Calculated properties

At the r2SCAN meta-GGA level, Cu2MgGeSeS3 [Cm] shows a formation energy of -0.69 eV/atom. When Li4ZrO4 (phase not stated) is measured, the formation enthalpy is -567 kcal/mol, or -2.73 eV/atom (single crystal, 298 K). At the r2SCAN meta-GGA level, Li4ZrO4 [Cmcm] shows a formation energy of -2.59 eV/atom. According to r²SCAN+rVV10, Mg2CdZnS4 [I-42m] has a formation energy of -1.26 eV/atom. According to r2SCAN meta-GGA, Zr4ZnGa3 [Imm2] has a formation energy of -0.60 eV/atom. At the r2SCAN meta-GGA level, La4GeTe3 [Cmmm] shows a formation energy of -1.70 eV/atom. According to r2SCAN meta-GGA, Li6UPd12 [R-3] has a formation energy of -0.41 eV/atom. At the r²SCAN+rVV10 level, Li2BeI4 [Pnma] shows a formation energy of -1.06 eV/atom. At the HSEsol level, Ti3GeO8 [P2/m] shows a formation energy of -2.91 eV/atom. According to r2SCAN meta-GGA, SrGa2Sb2 [P2/m] has a formation energy of -0.60 eV/atom. At the r2SCAN meta-GGA level, ScCu2Al [Fm-3m] shows a formation energy of -0.43 eV/atom. According to r2SCAN meta-GGA, Zr2PTe [R3m] has a formation energy of -1.30 eV/atom. According to r²SCAN+U, Zn2Ni3O8 [C2/m] has a formation energy of -1.04 eV/atom.